Computed values

Crystal; Space group; Case; Functional; Largest shift of a host atom [Å]
NaTlSbCl6; P312; neutral Tl interstitial, 27-atom cell; r2SCAN meta-GGA; 0.428
monoclinic Zn6Ag5La3; C2/m, #12; neutral interstitial carbon atom, 28-atom supercell; r2SCAN meta-GGA; 0.812
rhombohedral Al3Pd3PtGe; R3, #146; neutral interstitial oxygen atom, 32-atom supercell; r2SCAN meta-GGA; 0.434
tetragonal Ti2Ge; P4/nmm, #129; neutral interstitial titanium, 24-atom supercell; r2SCAN meta-GGA; 0.391
rhombohedral Sn2CuSeS3; R-3m, #166; neutral tin-on-sulfur antisite, 28-atom supercell; r2SCAN meta-GGA; 0.483
tetragonal Al2Zr9Sc; P4/mmm, #123; neutral interstitial aluminum, 24-atom supercell; r2SCAN meta-GGA; 0.986
monoclinic Hf2S3Se; Pm, #6; neutral interstitial sulfur, 24-atom supercell; r²SCAN+D3(BJ); 1.062
SrRu2GeP; I4mm; neutral O interstitial, 25-atom cell; r2SCAN meta-GGA; 0.329
orthorhombic Cs2GeP2; Ibam, #72; neutral interstitial cesium, 30-atom supercell; r2SCAN meta-GGA; 0.728
trigonal Pu2O2S (plutonium(III) oxysulfide); P-3m1, #164; neutral interstitial hydrogen atom, 30-atom supercell; DFT (PBEsol); 0.100
monoclinic KRbSb2S4; C2, #5; neutral interstitial sulfur, 32-atom supercell; DFT (PBEsol); 0.390
trigonal Al3In2PdY3; P31m, #157; neutral interstitial boron atom, 27-atom supercell; r2SCAN meta-GGA; 0.208
triclinic Ga4In4SSe7; P1, #1; neutral interstitial selenium, 32-atom supercell; r²SCAN+D3(BJ); 1.189
orthorhombic SnCdK2; Cmcm, #63; neutral interstitial copper atom, 32-atom supercell; r2SCAN meta-GGA; 0.266
Ca2VN3; Cmc21; neutral V interstitial, 36-atom cell; r2SCAN meta-GGA; 2.039
tetragonal AlGa2InAs4; I-42m, #121; neutral interstitial lithium atom, 32-atom supercell; r2SCAN meta-GGA; 0.115
tetragonal AlCu3Ca2Ge4; P-4m2, #115; neutral interstitial oxygen atom, 30-atom supercell; r2SCAN meta-GGA; 0.341
trigonal RbCsTeF6; P3, #143; neutral interstitial lithium atom, 27-atom supercell; HSE06 hybrid DFT; 0.918
orthorhombic Pd5Si; Cmcm, #63; neutral interstitial oxygen atom, 36-atom supercell; r2SCAN meta-GGA; 0.200
Cd2P2O7; P-1; neutral Li interstitial, 44-atom cell; r2SCAN meta-GGA; 0.231
rhombohedral Zn4Mg3S5Se2; R3m, #160; neutral interstitial magnesium, 42-atom supercell; r2SCAN meta-GGA; 1.502
monoclinic Lu2Si2O7 (lutetium pyrosilicate); P21/c, #14; neutral interstitial helium atom, 44-atom supercell; HSE06 hybrid DFT; 0.161
orthorhombic Zn3Sr4Si; Pmm2, #25; neutral zinc vacancy (site 2 of 3), 32-atom supercell; r2SCAN meta-GGA; 0.228
Mg4Sn3Ge3O16; P3m1; neutral H interstitial, 26-atom cell; r2SCAN meta-GGA; 0.319